First-principles data

[r²SCAN+rVV10] a free-standing (100) film of 8 cation layers cut from rock salt (Fm-3m) GaN, 2×2 cell, with 2 HF taken up on each face per 36 Å² cell (remark: not checked against measurements): energy of the crystal that it was cut from relative to the bulk wurtzite (P63mc) phase = 867.8 meV per cation